Compound & Method & d_min(C–Cu), adsorbate C to surface Cu [Å] & d_min(N–Cu), adsorbate N to surface Cu [Å] & d_max(C-C) within the adsorbate [Å] & Maximum C-N bond length within the adsorbate [Å] \\
\hline
CH3C(C)NC(CH3)NC(CH2)CH2 on the (111) surface of copper & rev-vdW-DF2 & 1.91 & 1.99 & 1.51 & 1.41 \\